Calculated properties

single Ta atom on unsupported pristine monolayer hexagonal BN at 4% equibiaxial tensile strain / rev-vdW-DF2 on r2SCAN+rVV10 geometries (remark: not checked against measurements; assumes that the spin changes freely) / barrier to pass through the sheet from where it lands 2.82 eV
single Pb atom on S-deficient freestanding monolayer 1T-HfS2, one S atom removed from the top surface / r2SCAN+rVV10 (remark: not checked against measurements) / barrier to pass through the sheet from where it lands (from above) 4.71 eV / barrier to pass through the sheet from where it lands (from below) 3.27 eV